Relaxed structures from a DFT study of GaMe3 adsorbed on bare 4H-SiC(11-20)

They can include metastable forms and reference structures, such as a clean host or a free molecule. Learned potentials proposed many of the starting structures, and made any amorphous part.

A slab (C59GaH9Si56), relaxed in r2SCAN+rVV10 with the first 48 atoms held:
125
Lattice="10.6518 0 0 0 10.0683 0 0 0 30" pbc="T T F"
C 5.322 3.176 5
C 10.648 3.176 5
C 0.009 8.21 5
C 5.334 8.21 5
C 3.58 0.685 5.093
C 8.906 0.686 5.093
C 1.751 5.72 5.093
C 7.077 5.72 5.093
Si 0.177 4.915 5.233
Si 5.503 4.915 5.233
Si 5.154 9.95 5.233
Si 10.48 9.95 5.233
Si 3.742 2.418 5.278
Si 9.068 2.418 5.278
Si 1.589 7.452 5.278
Si 6.915 7.453 5.278
Si 2.654 0.008 6.533
Si 7.98 0.009 6.532
C 0.896 0.635 6.545
C 6.222 0.635 6.545
Si 0.884 2.519 6.497
Si 6.21 2.519 6.497
Si 2.677 5.043 6.533
Si 8.003 5.043 6.533
C 4.435 5.669 6.545
C 9.761 5.669 6.545
Si 4.447 7.553 6.497
Si 9.773 7.553 6.497
C 2.646 3.164 6.559
C 7.971 3.164 6.558
C 2.685 8.198 6.559
C 8.011 8.198 6.559
C 3.536 0.614 8.109
C 8.862 0.615 8.109
Si 3.553 2.506 8.117
Si 8.879 2.507 8.117
C 0.009 3.133 8.095
C 5.335 3.133 8.095
Si 0.018 5.021 8.114
Si 5.344 5.021 8.114
C 1.795 5.648 8.109
C 7.121 5.649 8.109
Si 1.778 7.54 8.117
Si 7.104 7.542 8.118
C 5.322 8.167 8.096
C 10.648 8.167 8.095
Si 5.313 10.055 8.114
Si 10.639 10.055 8.114
C 0.888 0.618 9.643
C 6.214 0.62 9.636
Si 0.885 2.513 9.644
Si 6.208 2.519 9.641
C 2.659 3.145 9.645
C 7.986 3.143 9.643
Si 7.993 5.03 9.645
C 9.772 5.649 9.644
Si 4.438 7.538 9.642
Si 9.778 7.542 9.642
C 7.998 8.177 9.641
Si 2.66 10.06 9.645
Si 7.992 10.063 9.64
Si 2.669 5.034 9.654
C 4.449 5.649 9.652
C 2.667 8.174 9.657
Si 5.304 10.058 11.146
C 3.534 0.614 11.187
C 8.873 0.616 11.168
Si 3.55 2.513 11.174
Si 8.887 2.51 11.166
C 0.016 3.131 11.194
C 5.33 3.139 11.184
Si 0.024 5.022 11.179
Si 5.333 5.028 11.209
C 1.799 5.646 11.194
C 7.115 5.647 11.179
Si 1.779 7.536 11.207
Si 7.104 7.53 11.161
C 5.326 8.171 11.204
C 10.65 8.167 11.186
Si 10.648 10.051 11.172
Si 7.994 0.012 12.73
C 6.241 0.639 12.681
C 2.65 3.159 12.741
C 7.972 3.162 12.719
C 9.761 5.664 12.736
Si 4.406 7.517 12.73
C 8.004 8.204 12.693
C 0.895 0.625 12.754
Si 0.885 2.511 12.798
Si 6.207 2.536 12.766
Si 8.003 5.042 12.75
Si 2.666 5.054 12.799
C 4.449 5.654 12.779
Si 9.778 7.548 12.772
C 2.67 8.179 12.773
Si 2.65 10.05 12.758
Si 3.766 2.424 14.007
Si 9.064 2.414 13.998
Si 0.196 4.92 14.046
Si 7.027 7.43 14.02
Si 10.446 9.919 14.039
Si 5.194 10.065 13.998
C 3.587 0.675 14.22
C 8.879 0.679 14.194
C 1.755 5.699 14.25
C 7.062 5.711 14.167
C 5.356 3.135 14.274
C 10.639 3.169 14.284
Si 5.404 4.948 14.309
Si 1.659 7.512 14.269
C 10.623 8.19 14.253
C 5.392 8.267 14.322
H 3.676 6.026 15.778
C 2.326 8.205 15.942
H 2.912 9.143 15.856
C 4.624 5.494 15.955
Ga 4.694 7.954 16.082
H 4.298 4.635 16.549
H 1.433 8.561 16.471
H 5.385 5.971 16.593
H 2.692 7.46 16.665
C 5.097 8.419 17.911
H 6.158 8.261 18.106
H 4.86 9.472 18.071
H 4.51 7.813 18.6

A slab (C59GaH9Si56), relaxed in r2SCAN+rVV10 with the first 48 atoms held:
125
Lattice="10.6518 0 0 0 10.0683 0 0 0 30" pbc="T T F"
C 5.322 3.176 5
C 10.648 3.176 5
C 0.009 8.21 5
C 5.334 8.21 5
C 3.58 0.685 5.093
C 8.906 0.686 5.093
C 1.751 5.72 5.093
C 7.077 5.72 5.093
Si 0.177 4.915 5.233
Si 5.503 4.915 5.233
Si 5.154 9.95 5.233
Si 10.48 9.95 5.233
Si 3.742 2.418 5.278
Si 9.068 2.418 5.278
Si 1.589 7.452 5.278
Si 6.915 7.453 5.278
Si 2.654 0.008 6.533
Si 7.98 0.009 6.532
C 0.896 0.635 6.545
C 6.222 0.635 6.545
Si 0.884 2.519 6.497
Si 6.21 2.519 6.497
Si 2.677 5.043 6.533
Si 8.003 5.043 6.533
C 4.435 5.669 6.545
C 9.761 5.669 6.545
Si 4.447 7.553 6.497
Si 9.773 7.553 6.497
C 2.646 3.164 6.559
C 7.971 3.164 6.558
C 2.685 8.198 6.559
C 8.011 8.198 6.559
C 3.536 0.614 8.109
C 8.862 0.615 8.109
Si 3.553 2.506 8.117
Si 8.879 2.507 8.117
C 0.009 3.133 8.095
C 5.335 3.133 8.095
Si 0.018 5.021 8.114
Si 5.344 5.021 8.114
C 1.795 5.648 8.109
C 7.121 5.649 8.109
Si 1.778 7.54 8.117
Si 7.104 7.542 8.118
C 5.322 8.167 8.096
C 10.648 8.167 8.095
Si 5.313 10.055 8.114
Si 10.639 10.055 8.114
Si 2.667 -0.001 9.648
Si 7.984 -0.001 9.645
C 0.887 0.617 9.644
Si 0.884 2.512 9.644
Si 6.208 2.506 9.644
C 2.66 3.144 9.644
C 7.984 3.142 9.643
Si 2.669 5.029 9.643
Si 7.995 5.027 9.642
C 4.447 5.652 9.647
C 9.771 5.652 9.645
Si 4.447 7.548 9.643
Si 9.771 7.547 9.642
C 2.67 8.179 9.646
C 7.997 8.178 9.646
C 6.208 0.613 9.651
Si 5.323 0.005 11.214
C 3.542 0.616 11.177
C 8.86 0.612 11.181
Si 3.554 2.505 11.175
Si 8.877 2.503 11.171
C 0.006 3.133 11.193
C 5.338 3.125 11.194
Si 0.017 5.019 11.173
Si 5.348 5.009 11.173
C 7.123 5.647 11.178
C 1.791 5.652 11.178
Si 1.768 7.544 11.169
Si 7.104 7.538 11.169
C 5.332 8.177 11.191
C 10.637 8.17 11.195
Si 10.638 10.06 11.175
C 0.91 0.636 12.736
C 2.643 3.168 12.725
C 7.97 3.16 12.727
Si 2.679 5.04 12.745
Si 8.007 5.034 12.748
C 4.433 5.672 12.735
C 9.766 5.671 12.749
Si 4.437 7.555 12.728
C 2.684 8.205 12.724
C 7.988 8.201 12.74
Si 2.68 0.026 12.762
Si 7.964 0.021 12.761
C 6.206 0.606 12.777
Si 0.889 2.52 12.788
Si 6.205 2.494 12.799
Si 9.759 7.556 12.792
Si 3.714 2.408 14.031
Si 9.077 2.428 14.003
Si 6.916 7.424 14.014
Si 1.576 7.47 13.997
Si 10.491 9.959 14.04
Si 0.19 4.921 14.059
Si 5.493 4.897 14.052
C 3.593 0.68 14.184
C 8.927 0.698 14.181
C 1.77 5.738 14.199
C 7.073 5.701 14.184
C 0.006 3.185 14.292
C 5.305 3.174 14.274
C 5.284 8.176 14.305
C 10.648 8.216 14.283
Si 5.283 0.003 14.366
Ga 4.203 7.369 15.793
C 6.093 0.402 16.004
H 6.247 1.471 16.138
H 2.467 9.308 16.113
H 7.052 9.963 16.119
H 3.947 4.917 16.593
H 5.684 5.313 16.641
C 2.791 8.427 16.665
H 5.413 0.057 16.792
C 4.677 5.711 16.758
H 1.94 7.816 16.965
H 3.273 8.787 17.583
H 4.567 6.019 17.804

The free adsorbate (C3GaH9), relaxed in r2SCAN+rVV10:
13
C3GaH9
Ga -0.004 0.005 0.002
C -1.597 0.926 -0.674
H -2.07 0.4 -1.503
H -1.364 1.945 -0.988
H -2.332 1.006 0.133
C 1.269 0.946 1.158
H 0.975 1.973 1.372
H 2.256 0.962 0.688
H 1.386 0.413 2.105
C 0.323 -1.867 -0.482
H -0.599 -2.451 -0.456
H 0.692 -1.911 -1.511
H 1.064 -2.347 0.157
